According to Eliashberg theory (on r2SCAN's linear response, with PBEsol's spin-orbit correction), ZrWRe in Imma has a γ (r2SCAN, with SOC correction if any) of 5.17 mJ/(mol K²), an anisotropic Eliashberg T_c (r2SCAN, with any spin-orbit correction) of 0.0 K, a total EPC strength of 0.34, a T_c (iso. Eliashberg, r2SCAN, incl. any SOC correction) of 0.0 K, a λ⟨ω²⟩ (r2SCAN, with any SOC correction) of 116 meV² and an ω_log of 16.7 meV.
At the r2SCAN with the coupling to phonons level, Y5ZnS4 in I4/m shows a γ (r2SCAN, with SOC correction if any) of 8.94 mJ/(mol K²).
At the r2SCAN with the coupling to phonons level, Ga2 Rh1 Ru1 in Fm-3m (spin-orbit: if heavy) shows a γ (r2SCAN, with SOC correction if any) of 2.78 mJ/(mol K²).
At the Eliashberg theory (on r2SCAN's linear response, with PBEsol's spin-orbit correction) level, C3 Hf2 Zr1 in P-3m1 shows a γ (r2SCAN, with SOC correction if any) of 1.70 mJ/(mol K²), an anisotropic Eliashberg T_c (r2SCAN, with any spin-orbit correction) of 0.0 K, a total EPC strength of 0.17, a T_c (iso. Eliashberg, r2SCAN, incl. any SOC correction) of 0.0 K, a λ⟨ω²⟩ (r2SCAN, with any SOC correction) of 440 meV² and an ω_log of 39.7 meV.
At the r2SCAN with the coupling to phonons level, Ag5 Mg5 Sr2 in Pmmm shows a γ (r2SCAN, with SOC correction if any) of 17.19 mJ/(mol K²).
At the r2SCAN with the coupling to phonons level, S4 Sc6 Zn1 in Cmcm shows a γ (r2SCAN, with SOC correction if any) of 21.00 mJ/(mol K²).
At the Eliashberg theory (on r2SCAN's linear response, with PBEsol's spin-orbit correction) level, Bi1 Se2 Y3 in P-3m1 shows a γ (r2SCAN, with SOC correction if any) of 8.62 mJ/(mol K²), an anisotropic Eliashberg T_c (r2SCAN, with any spin-orbit correction) of 0.9 K, a total EPC strength of 0.49, an isotropic Eliashberg T_c of 0.7 K, a defect-free London length λ_L calculated with r2SCAN, including the spin-orbit correction if any of 73 nm and a ξ_clean (r²SCAN, incl. spin-orbit coupling correction, if any) of 643 nm.
At the r2SCAN with the coupling to phonons level, Ni1 Pr1 Zn4 in P-6m2 shows a γ (r2SCAN, with SOC correction if any) of 10.92 mJ/(mol K²).